We ran r²SCAN on the Si-terminated fluorite CoSi2(111) / about 5 Å of melt-quenched TaN / Si-terminated fluorite CoSi2(111) junction (the lowest in energy of 3 small samples, listed from the bottom up, close-packed rows parallel, the two leads aligned) (remark: a learned potential made the glass; the film has reacted with the leads) and found that its mean Bader charge of the interlayer's N atoms is -1.78 e and its mean Bader charge of the interlayer's Ta atoms is 1.78 e.